Simulation summary

SevenNet-0+D3(BJ) (machine-learned potential) run on GaSBr [Pmmn], -3.6% [010] uniaxial strain finished: volume = 23 Å³/atom
MACE-MPA-0 (machine-learned potential) run on SnMgO2 [P21/m] (remark: doubtful: it includes the strain energy of another functional's geometry) finished: energy of formation = -1.9 eV/atom
AM05 run on HfMn [Pm-3m] (remark: doubtful: the cell isn't fully relaxed) finished: longitudinal speed of sound in a polycrystal = 4.660 km/s, transverse speed of sound in a polycrystal = 2.430 km/s, elastic Debye temperature = 326.6 K
PET-OMAD-S (machine-learned potential) run on WSeTe, 2D sheet finished: mean in-plane Young's modulus of the sheet = 107.4 N/m
DFT (PBE) run on RbKSn2O3 [R-3m], biaxial ε∥ = -0.5%, (0001) plane finished: energy relative to the unstrained cell = 0.344 meV/atom, mean in-plane stress, positive in tension = -0.466 GPa
DFT-LDA run on SnSi4Ge5 [I-4], -0.8% [001] uniaxial strain finished: hole mass (harmonic mean over directions) = 0.172 m_e, energy relative to the unstrained cell = 0.461 meV/atom, uniaxial stress, positive in tension = -0.855 GPa
PET-OMAD-S (machine-learned potential) run on ReSeTe, 2D sheet (remark: without LO-TO splitting) finished: top optical phonon = 234 cm-1
DFT (PBE) run on CaF2 [Pmc21], +3.38% [100]/[010] shear strain finished: static permittivity = 9; vs experiment: unstrained CaF2 (Fm-3m): static permittivity = 6.76 (at 0.1 MHz)
PET-OMat-S (machine-learned potential) run on LiNiGa [P-62m] finished: energy of formation = -0.3 eV/atom
MS2 run on TiGe3O8 [Immm] finished: hole mass (harmonic mean over directions) = 1.479 m_e
TPSS run on B2 NiAl (remark: without LO-TO splitting) finished: top optical phonon = 310 cm-1
PBE+D3(BJ) run on Cu4Ga4S3Se5 [P3m1] finished: energy of formation = -0.2 eV/atom
PET-OMat-S (machine-learned potential) run on SnGeSi4 [Imm2], biaxial ε∥ = -0.75%, (001) plane finished: energy relative to the unstrained cell = 1.037 meV/atom, mean in-plane stress, positive in tension = -0.958 GPa
PET-OMAD-S+D3(BJ) (machine-learned potential) run on Hf3ZrS5Se3 [Pm], +4.5% [100] uniaxial strain finished: energy relative to the unstrained cell = 14.92 meV/atom, uniaxial stress, positive in tension = 5.049 GPa
PET-MAD-S 1.6 (machine-learned potential) run on Cu2InGaO4 [P2/m], -1% [100] uniaxial strain finished: lowest optical phonon at the zone centre (negative if imaginary) = 45.32 cm⁻¹
DFT (PBE) run on Sn2PbSi [Pmm2], -1.5% biaxial strain in the (001) plane finished: lattice constant a = 4.453 Å, lattice constant b = 4.519 Å, lattice constant c = 6.634 Å, density = 5.881 g/cm³, mean distance to the nearest neighbour = 2.733 Å, shortest distance from Si to its first shell of neighbours = 2.674 Å
DFT (PBEsol) run on Au7Ag [Pmmm], -0.75% uniaxial strain along [001] finished: density of states at the Fermi level = 0.281 states/eV per atom
DFT (PBE) run on Ge2COS [Cc], +1.5% biaxial strain in the (001) plane finished: lattice constant a = 9.910 Å, lattice constant b = 6.596 Å, lattice constant c = 5.727 Å, density = 3.647 g/cm³, mean distance to the nearest neighbour = 1.923 Å, shortest distance from C to its first shell of neighbours = 1.877 Å
GFN1-xTB (tight binding) run on CSi5N8 [I-4], -1.5% uniaxial strain along [001], other dimensions held finished: mean electron mass = 0.93 m_e
PET-OMat-S (machine-learned potential) run on NbTiCr2N2 [P4mm] (remark: without LO-TO splitting) finished: top optical phonon = 584 cm-1
PET-MAD-S 1.6+D3(BJ) (machine-learned potential) run on PtS2, sheet, +1.2% biaxial strain in its plane (remark: without LO-TO splitting) finished: top optical phonon = 321 cm-1
PBE+U run on Ba2HfMnO6 [P4/mmm] finished: energy of formation = -3.1 eV/atom
PBE+U run on Li4Ag2V3F18 [C2/m] finished: lattice constant a = 16.68 Å, lattice constant b = 9.576 Å, lattice constant c = 4.955 Å, β of the conventional cell = 100.8 °
DFT (PBEsol) run on GeSi2N4 [Pm], biaxial ε∥ = -0.75%, (100) plane finished: mean electron mass = 0.40 m_e